DFT results

formula  symmetry  system  theory  remark  result
Si  -  (Al(Si) + In(Si)) complex, ground-state structure at each charge state q  hybrid DFT (HSE06)  -  algebraically smallest eigenvalue of Pij, the elastic dipole tensor, in the -1 charge state with EF at the valence-band edge (positive if the crystal expands) 4.9 eV; intermediate principal value of the elastic dipole tensor (positive = expansive) for charge state -1, Fermi level at the VBM 13.0 eV; largest eigenvalue of the defect force-dipole tensor at charge -1, with the Fermi level at the valence band edge (positive when the defect expands the lattice) 13.0 eV
monoclinic HfO2  P21/c  Se on O's site, in its lowest form at each charge  DFT (r2SCAN)  not checked against measurements  algebraically smallest eigenvalue of Pij, the elastic dipole tensor, in the +2 charge state with EF at the valence-band edge (positive if the crystal expands) 8.1 eV; intermediate principal value of the elastic dipole tensor (positive = expansive) for charge state +2, Fermi level at the VBM 13.9 eV; largest eigenvalue of the defect force-dipole tensor at charge +2, with the Fermi level at the valence band edge (positive when the defect expands the lattice) 21.5 eV